When Sr on Hf's site next to interstitial Li in monoclinic HfO2 in P21/c (charge 0, spin 1/2, about C1 symmetry, nucleus: Hf with 7 O at 1.96 to 2.26 Å, 2.26 Å from the atom with the most spin) is calculated with DFT-HSE06 (remark: this charge is never the stable one; the isotropic part lacks core polarization), the isotropic component of the ¹⁷⁷Hf hyperfine tensor is -19.6 MHz and the ¹⁷⁷Hf dipolar HFC A_dip (A∥ = A_iso + 2A_dip) is -0.88 MHz.